Simulation summary

compound	space group	functional	mean electron mass [m_e]
barium chromate	Cmcm	LDA+U	1.39
ZnCdIn₂Ga₂Se₄Te₄	C2	PBEsol	0.13